Within r2SCAN+rVV10, an isolated slab with 6 metal-atom layers built from bulk P21/c HfO2 in the (001) orientation (+1.5% equibiaxial strain, adsorbate-free) (remark: not checked against measurements) is found to have a σ11 for bulk material strained to match the film (axis 1 along the 5.16 Å in-plane cell edge, tension positive) of 6.13 GPa, an in-plane stress σ orthogonal to the 5.16 Å cell vector (bulk reference at the same strain, + tensile, − compressive) of 7.18 GPa, a bulk shear stress magnitude τ at the same strain (in-plane, along the 5.16 Å cell edge) of 0.00 GPa, a surface stress f along the 5.16 Å cell axis (f > 0 for tension) of 2.47 N/m, a transverse surface stress (90° to the 5.16 Å cell axis, tensile > 0) of 2.67 N/m and a shear surface stress abs(f12) (axis 1 along the 5.16 Å lattice vector) of 5.74 N/m.